DFT results

Task: estimate the r²SCAN result for the (110) surface of Ca3SiO in Pm-3m (ending in half a plane of Ca over CaSiO, from the bulk band edges) (remark: The ionisation energy lies outside the usual range, so it may be wrong).
Answer: E_vac − E_VBM 1.58 eV